Ca5Pd [No. 189] / SCAN+rVV10 / volume 33.0 Å³ per atom
Zr2VTa [No. 166] / PBEsol (remark: not the ground state) / volume 18.7 Å³ per atom
MnFe2Pb3 [No. 65] / r2SCAN / volume 21.3 Å³ per atom
Sr2AgCd [Amm2] / r2SCAN / volume 33.7 Å³ per atom
ZrTiAg [No. 123] / r2SCAN+SOC / volume 19.2 Å³ per atom
Zn2SSe [No. 156] / PBEsol / volume 20.8 Å³ per atom
Au2AgSi [No. 166] / PBEsol / volume 16.5 Å³ per atom
Li2TaNbO4 [No. 187], superlattice with 1/1 periodicity / PBEsol / volume 9.4 Å³ per atom
Cd2SeS [No. 115] / PET-OMAD-S+D3(BJ) (machine-learned potential) / volume 25.6 Å³ per atom
Cu2AgSn2 [No. 164] / PET-OMAD-S (machine-learned potential) / volume 18.3 Å³ per atom
ScAgZnAl [No. 216] / PBEsol / volume 16.6 Å³ per atom
LaPdIn2Si [Imm2] / HSE06 / volume 22.1 Å³ per atom